| Compound | Symmetry | Case | Theory | Remark | Result |
|---|---|---|---|---|---|
| a-Si:H (10% H, H12Si108 cell) | - | reaction Si-H + H2 → Si-H + H2 of one molecule with one Si-H bond, at one 1.49 Å bond picked for a low transition state, with the attacked Si bonded to 2 H and 2 Si, and the leaving H to 1 Si | PBE0-D3(BJ) on r²SCAN+rVV10 geometries | barely checked against measurements; a learned potential made the glass; other bonds change too; some cells of the glass have a lower form; probably about 0.2 eV too low, to judge by coupled cluster on molecules; the highest of 2 saddles; a higher saddle may lie on the way | saddle-point energy (isolated molecule + pristine glass taken as zero) 1.86 eV |
| low-density amorphous InGaZnO4 (5.24 g/cm³) | - | O atom (bonded to 2 In and 1 Zn; 3.81 Å from the defect) at interstitial H (charge +1; as a hydroxyl; nearest metals Ga at 2.5 Å, Ga at 2.6 Å, Zn at 2.6 Å, In at 2.7 Å and Ga at 2.9 Å) | r²SCAN | such values missed their lab check; a learned potential made the glass | electric quadrupole coupling constant C_Q of the O-17 nucleus 4.12 MHz; electric field gradient asymmetry parameter 0.70 |
| NiAl (CsCl prototype), Σ3 (112)[1-10] symmetric tilt grain boundary, Ag on Al site | - | segregation site: most compressed Al, boundary area per solute atom = 0.80 nm² | r²SCAN | not checked against measurements | segregation energy relative to a substitutional site in bulk NiAl (negative = favorable segregation) 0.01 eV |
| SiO2 on (1-100) 4H-SiC | - | C atom (bonded to 3 Si at 1.78 to 1.81 Å; 1.9 Å from the defect's centre; 1.2 Å into the 4H-SiC from the interface) at interstitial H (charge -1; 0.6 Å into the amorphous SiO2 from the interface) in a stack | HSE06 | one small model of the interface; the H stays a proton, with its electrons on the stack's own atoms | ground-state intrinsic atomic orbital (IAO) charge on the carbon atom -1.21 e |
| isolated In adatom on an unsupported 1T-PtSe2 monolayer | - | - | rev-vdW-DF2 | not checked against measurements | formation energy for q = 0 with μ_In = E(bulk In) 0.68 eV |
| freestanding (110)-oriented monoclinic HfO2 (P21/c) thin film with a thickness of 8 cation layers | - | HCl adsorbed on both faces, 1 per 38 Å² on each | r²SCAN+rVV10 | not checked against measurements | average bond length d_avg of Cl at the surface (cation coordination number 1) 2.40 Å; average net Bader charge of Cl with 1 cation neighbor at the surface -0.69 e; mean d(M–O_3c) at the surface 2.08 Å; average Bader charge on surface O atoms bonded to 3 cations -1.29 e; mean cation–OH bond distance for 2-fold coordinated OH at the surface 2.15 Å; mean Bader charge of surface μ_2-OH -0.68 e |
| surface dissociation step AlFI2* + * → AlFI* + I* on Al/Ir-terminated IrAl(110) | - | - | r²SCAN+rVV10//rev-vdW-DF2 | the same calculation in rev-vdW-DF2 missed its lab check | barrier height from the adsorbed reactant to the transition state 0.01 eV; ETS relative to the gas-phase reactant -3.52 eV |
| polar orthorhombic (Pca21) Hf0.5Zr0.5O2 with Ca on 3.12% of the cation sites and compensating vacancies on 1.56% of the O sites | - | (001) layer under equibiaxial strain of +2%, one Zr16Hf15CaO63 special quasi-random cell, domain-wall-free switching through Pbcm with oxygen displaced across the cation layers | r²SCAN+rVV10 | - | volume per cation at the transition state 33.51 Å³; theoretical Eg (at the transition state) 3.47 eV |
| reaction IrOBr2⁺(g) → IrOBr⁺(g) + Br(g) | - | - | ωB97M-V//ωB97X-D3(BJ) | not checked against measurements | energy of dissociation at 0 K 2.83 eV |
| O-deficient, Y-doped monoclinic Hf0.5Zr0.5O2 (P21/c), 6.25% of cation sites holding Y and 1.56% of O sites empty for charge neutrality | - | cell and ions relaxed to zero stress, single Hf15Zr15Y2O63 SQS cell | r²SCAN+rVV10 | - | Born effective charge Z* of Y (average) 3.91 e; Born effective charge Z* of Hf (average) 5.13 e; Born effective charge Z* of Zr (average) 5.22 e; Born effective charge Z* of O (average) -2.59 e |
| hydroxylated hexagonal La2O3(0001) (10.0 OH/nm²) | - | Mo atom (in ClMoO2; bonded to 2 O and Cl, and to 2 O of the surface) of the adsorbed product of the step O-H* + MoO2Cl2 → O-MoO2Cl* + HCl, 0.83 nm⁻² coverage | r²SCAN ΔSCF on r²SCAN+rVV10 geometries | its lab check passed, but had no case like this; one of several forms of this termination; the surface is metastable, as it has a lower form; its calibration, in a metal, may not carry over; the product may have lower forms; a little less sure, as it converged slowly; less sure for a transition metal in a compound | Mo 3d5/2 core-electron binding energy (CEBE) from the adsorbate-free substrate's vacuum level on a scale anchored to one measured line 235.99 eV |
| non-crystalline In–Ga–Zn oxide with [In]:[Ga]:[Zn] = 2:1:1 | - | Zn atom (bonded to 5 O; to 4 O without the defect; 3.60 Å from the defect) at an O vacancy holding one H (charge -1; as H on metal; the missing O was bonded to 3 In and 1 Zn; nearest metals In at 2.0 Å, In at 2.1 Å, Zn at 2.3 Å, In at 2.5 Å and Zn at 3.3 Å) | r²SCAN | not checked against measurements; a learned potential made the glass; it may ionize in a larger cell; metals trap two of the electrons, and in HSE06 such forms are almost never as stable as charge +1; includes a lasting rearrangement of the glass; without the cell's charged background, about 0.2 eV higher per unit of positive charge; with the core hole its sign may differ | initial-state contribution to the Zn 1s binding energy shift from the average over Zn atoms in the defect-free film -0.01 eV; initial-state Zn 1s core-level shift (CLS) from the same atom's binding energy in the pristine structure -0.18 eV |
| reaction Ni(tmeda)Cl2(g) + 4 SiH3Cl(g) → NiSi(s) + tmeda(g) + 3 SiCl2(g) + 6 H2(g) | - | tmeda: tetramethylethylenediamine | optB88-vdW//rev-vdW-DF2 | this method missed its lab check, putting depositions too far uphill | electronic reaction energy ΔEr 2.19 eV; Gibbs reaction energy at 200 °C, all gases at 1 bar each -1.40 eV; Gibbs reaction energy at 300 °C, all gases at 1 bar each -2.05 eV; Gibbs reaction energy at 400 °C, all gases at 1 bar each -2.71 eV |
| α-cristobalite SiO2(101) with 4.9 single silanols per nm² | - | band of the skeletal bend at Mo bonded to five C and O (mixed with the skeletal bend at C bonded to Mo and O; one mode per cell) at the reacting site after the step Mo(CO)6 → Mo(CO)5* + CO, 1.6 nm² cell | r²SCAN+rVV10 | the product may have lower forms | contribution of the assigned motion to the band 49 % |
| Ti2N (dititanium nitride) | #136 | F_i, F absorbed from F2 gas into its preferred site, coordinated to 6 Ti and 2 N | RPBE on rescaled r²SCAN geometries | not checked against measurements | energy of solution ΔE_sol (ZPE not included) -2.05 eV; dissolution energy with r2SCAN zero-point correction -2.02 eV |
| gas-phase reaction SiF2(CH3)2 → SiF2(CH2)(CH3) + H | - | - | a collision-limit estimate on PBE0-D3(BJ) with Lindemann falloff | not checked against measurements | log₁₀ kub (s⁻¹), upper bound at T = 300 °C and p(N2) = 100 Pa -20.5 |